Computed values

Task: estimate the r2SCAN result for a v_{P}^{0} center (site 4 of 6) in monoclinic Ga4 N1 P3 in Cm, monoclinic (32-atom cell).
Answer: mean outward shift of the defect site's first shell of neighbours -0.172 Å and largest shift of a host atom 0.538 Å

Task: estimate the HSE06 result for orthorhombic Au1 Nb1(1 0 0) surface in Cmme, orthorhombic (5.4 Å film).
Answer: work function 4.17 eV

Task: estimate the r2SCAN result for rhombohedral BaBiO3(10-10) surface in R-3, rhombohedral (3.6 Å film).
Answer: electron affinity 3.80 eV

Q: What does HSE06 give for rhombohedral ordered MgS0.5Te0.5(11-20) surface in R3m, rhombohedral (10.6 Å film)?
A: The electron affinity is 3.01 eV.

Q: What does TM give for Mg3Sc3Pd2Au in P-62m?
A: The density of states within about 0.2 eV of the Fermi level is 0.871 states/eV per atom.

Task: estimate the BEEF-vdW result for a Rb_{i}^{0} center in orthorhombic Bi1 Li4 Rb2 Sb1 in Pmm2, orthorhombic (32-atom cell, from the pure elements) (remark: doubtful: it includes the strain energy of another functional's geometry).
Answer: formation energy 1.83 eV

Q: What does r2SCAN give for tetragonal Ca1 Pt2 Y1 in P4/mmm, tetragonal?
A: The lattice constant a is 3.488 Å and the lattice constant c is 6.945 Å.

Task: estimate the optPBE-vdW result for an Ir_{Zn}^{0} center (14-fold site) in tetragonal Ir4 Si1 Zn3 in I4/mmm, tetragonal (32-atom cell, from the pure elements) (remark: doubtful: it includes the strain energy of another functional's geometry).
Answer: formation energy 1.79 eV